Simulation summary

Na2In3BrCl4 (C2/m) / DFT (PBEsol) / hole effective mass (harmonic mean over directions): 0.856 m_e / Voigt–Reuss–Hill shear modulus: 6.07 GPa / Young's modulus (Voigt–Reuss–Hill average): 16.40 GPa / ω_max(Γ) of the simulation cell: 187.7 cm^-1 / energy relative to the composition-weighted average of Na2In3Br5 and Na2In3Cl5 in their C2/m forms: -0.172 meV atom⁻¹ / Voigt-Reuss-Hill Poisson ratio ν_VRH: 0.351
intermetallic Hf4Mn (I4/m), on the lattice of Ta4Mn / PET-OMat-S (machine-learned potential) (remark: without LO-TO splitting) / maximum zone-center phonon frequency (no LO-TO splitting): 226 cm^-1